First-principles data

At the r2SCAN-D4/SMD//B3LYP-D4 level, acid hydrolysis of the Si–N bond in the silicon nitride cluster model SiF$_{3}$-N(SiH$_{3}$)$_{2}$ by H$_{3}$O⁺ in aqueous solution (3 additional explicit H₂O, etchant at 1 mol L⁻¹, associative reaction path) (remark: this method missed its lab check; in ωB97M-V/SMD it lies below a neighboring minimum, so is no barrier from that side) shows a free energy of the second transition state (2 hydrogen transfers) with respect to the isolated reactants at 25 °C of 49.5 kJ/mol. At the r2SCAN + spin-orbit coupling level, yttrium tritelluride (YTe$_{3}$) (Cmcm) (r2SCAN-relaxed structure, a < c < b) (remark: without dispersion, so weakly bound layers or chains may lie too far apart) shows a G/A (ballistic) across (111) of 0.398 ×10¹⁵ S/m². At the scalar-relativistic LDA level, a free pair of neutral oxygen and palladium atoms (lowest state found, referenced to the free atoms) (remark: not checked against measurements) shows a potential energy of interaction with the atoms 0.5 Å apart of 735.3 eV, a potential energy of interaction with the atoms 0.6 Å apart of 395.1 eV, a potential energy of interaction with the atoms 0.7 Å apart of 216.5 eV, a potential energy of interaction with the atoms 0.8 Å apart of 122.6 eV, a potential energy of interaction with the atoms 0.9 Å apart of 70.79 eV and a potential energy of interaction with the atoms 1 Å apart of 40.47 eV. According to HSE06 ΔSCF on r2SCAN geometries, an In atom (with a share of the trapped electrons; neighbours O at 2.11, 2.19, 2.27 and 2.34 Å; nearest metal Zn at 2.88 Å; 1.99 Å from the defect) at an O vacancy (charge 0; the missing O was bonded to 2 In and 2 Zn; nearest metals Zn at 1.7 Å, In at 2.0 Å, Zn at 2.3 Å, In at 2.5 Å and In at 3.2 Å) in amorphous phase of In-Ga-Zn-O with 3:1:2 cation stoichiometry (remark: not checked against measurements; a learned potential made the glass; it may ionize in a larger cell) has an In 3d binding energy relative to the average for indium in the defect-free film of -0.68 eV.